Simulation summary

* monoclinic TiZr₂HfS₆O₂ (space group C2): PBEsol (remark: doubtful: the cell and its end members may not have kept one structure) alloy formation enthalpy from the C222 parent compounds HfZr₂TiO₈ and HfZr₂TiS₈ 206.9 meV per atom